Simulation summary

Q: What does RPBE give for a monoclinic Zr2V3Si4(100) slab (space group #14) (remark: on (100), C next to Si, V and Zr, O to V and Zr)?
A: The activation barrier Ea for dissociating gaseous CO on the surface, calculated with the RPBE functional is 0.13 eV.